DFT results

compound	symmetry	case	functional	electron affinity [eV]
Ga4InP2As3	I-4m2, No. 119	(100) slab, 6.0 Å film	r²SCAN	4.78